Computed values

Task: estimate the r2SCAN result for Mn2 N1 Ti3 [R32].
Answer: volume 13.3 Å³/atom

Task: estimate the r²SCAN+U result for Cr5 O9 [C2/c].
Answer: volume 9.7 Å³/atom

Task: estimate the PBEsol result for B2 N1 Ti4 [C2/m].
Answer: bulk modulus 202 GPa

Experimentally, Bi2WO6 (Pca21) has a density of 9.5 g/cm³.
Q: What does r²SCANh give for Bi2WO6 [Pca21]?
A: The theoretical least direct gap is 3.32 eV, the theoretical band gap with spin-orbit coupling is 3.30 eV, the density is 9.32 g/cm³ and the energy above competing phases is -45 meV/atom.